Task: estimate the PBEsol result for ScZrGa in P4/nmm.
Answer: formation enthalpy -0.4 eV atom⁻¹

Q: What does PBEsol give for CaEr2S3 in P-3m1?
A: The net magnetic moment μ is 0.8 μB/atom.

Task: estimate the PBEsol result for Ba2SH2 in P-3m1.
Answer: calculated lowest direct band-gap energy E_dir 2.260 eV

Q: What does PBEsol give for Y6C2NO3 in C2/m?
A: The longitudinal sound velocity v_l (polycrystalline) is 7.045 km/s, the transverse sound velocity v_t of the polycrystalline aggregate is 4.255 km/s and the Θ_D (elastic) is 574.0 K.

Q: What does PBEsol give for La2InGa3Al4 in Amm2 (under uniaxial strain of +1.6% in the [001] direction) (remark: without LO-TO splitting)?
A: The highest optical phonon frequency at Γ is 291 cm-1.

Task: estimate the PBEsol result for Mo8SiGe3 in P422.
Answer: formation enthalpy -0.1 eV atom⁻¹

Q: What does r2SCAN give for CuAlI4 in I-4?
A: The minimum optical phonon frequency ω_min at the Γ point (imaginary modes negative) is 39.96 cm-1, the one-third of the trace of the high-frequency dielectric tensor is 4.005, the long-wavelength refractive index n_∞ averaged over polarisation directions is 2.001 and the signed birefringence (n_ε − n_ω) is 0.061.

Q: What does rVV10 give for Au2Bi2O2SSe in P4mm?
A: The formation enthalpy is -0.6 eV atom⁻¹.

Q: What does SCAN give for In2GaP3 in I-4m2 (-0.75% biaxial strain in the (001) plane)?
A: The calculated lowest direct band-gap energy E_dir is 1.164 eV.

Task: estimate the LDA result for In4S2TeSe3 in P1 (remark: doubtful: it includes the strain energy of another functional's geometry).
Answer: formation enthalpy -0.4 eV atom⁻¹

Q: What does vdW-DF3-opt2 give for HfMoGe in Pnma (under uniaxial strain of +1.5% in the [010] direction)?
A: The volume is 17 Å^3/atom.

Q: What does SCAN+rVV10 give for AgNCO in Cmcm (remark: doubtful: it relaxed to a cell whose proportions differ from the given one's by over 8%)?
A: The formation enthalpy is 0.4 eV atom⁻¹.